Computed values

LAK on r²SCAN geometries gives an In atom (bonded to 4 O; to 5 O without the defect; 3.37 Å from the defect) at an O vacancy holding two H (charge +2; as one H on metal and a hydroxyl; the missing O was bonded to 2 In and 1 Zn; nearest metals In at 2.0 Å, Zn at 2.5 Å, Zn at 2.8 Å, Zn at 3.7 Å and Ga at 4.0 Å) in InGaZnO$_{4}$ in a low-density amorphous state at 4.75 g/cm³ (remark: such values missed their lab check, which had only other elements; a learned potential made the glass; includes a lasting rearrangement of the glass) a C_Q(¹¹⁵In) of -294 MHz.

r²SCAN + T-matrix and Boltzmann transport predicts that a Mo dopant on a B site (Mo$_{\mathrm{B}}$) in zinc-blende boron phosphide (defect charge -1, concentration 1e20 cm⁻³, carrier-phonon scattering not included) (remark: this method missed its lab check on dopants that give free carriers) has a κ$_{L}$ reduction at 300 K of 71 % and an increase in inverse thermal conductivity at 300 K of 5.3 m K/kW.